{"compound": "amorphous indium silicon oxide (In:Si = 14:1 in atomic ratio) with interstitial hydrogen", "system": "152-atom sample no. 1", "method": "HISS", "remark": "a learned potential made the glass; the activation energy is too high, to judge by measurements on In-Ga-Zn oxides", "effective long-range hopping barrier with the deepest site as energy zero, charge +1 [eV]": 1.38}
{"compound": "interstitial H in amorphous InGaZnO4 of low density (4.75 g/cm³)", "system": "168-atom sample no. 7", "method": "r2SCAN meta-GGA", "remark": "a learned potential made the glass; the activation energy is too high, to judge by measurements", "effective long-range hopping barrier with the deepest site as energy zero, charge +1 [eV]": 1.24}